With rev-vdW-DF2, we obtain for RuH(PF2)2(PF3) adsorbed on the Ru(0001) surface (remark: this method missed its lab check) a reaction energy to form it from solid ruthenium and gaseous HF, PH3 and H2 of -8.17 eV.
Calculations on CH2NH2 adsorbed on the Mo(111) surface with r²SCAN+rVV10//rev-vdW-DF2 (remark: the same calculation in rev-vdW-DF2 missed its lab check) yield a formation energy (gas-phase references: CH4, NH3, H2) of 0.02 eV.
Calculations on fluorine substituting for oxygen in amorphous InGaZnO4 (original site bonds O–Ga 1.81 Å, O–Zn 2.00 Å, O–In 2.10 Å, EF = E_CBM, chemical potentials from ½F2 and ½O2) with DFT (r2SCAN) (remark: a learned potential made the glass; not checked against measurements; one site in one model; in a larger cell the conduction band may take its electrons; includes a lasting rearrangement of the glass) yield a formation energy of the defect in the -1 charge state of 1.09 eV.